Computed values

Task: estimate the DFT-PBEsol result for ordered Hf₀.₇₅Zr₀.₂₅O₂ (P1, triclinic).
Answer: hole effective mass mh* harmonically averaged over directions 1.946 mₑ, Hill shear modulus 111.3 GPa, Hill Young's modulus EH 285.4 GPa, frequency of the highest optical mode at Γ in the computed cell 722.6 cm^-1, enthalpy of mixing ΔH_mix from the Pca21 end members ZrO₂ and HfO₂ 0.178 meV atom⁻¹ and Hill-averaged Poisson ratio 0.282

Q: What does vdW-DF-cx give for a (112̄0)-oriented surface of indium gallium aluminum arsenide (In₂GaAl₂As₅) (R3m, rhombohedral) (8.3 Å thick film)?
A: The E_vac − E_VBM is 5.1 eV.